Formula & Method & Lattice constant a [Å] & lab value \\
\hline
antifluorite diberyllium carbide & r2SCAN & 4.327 & a = 4.34 Å (CaF2 type) \\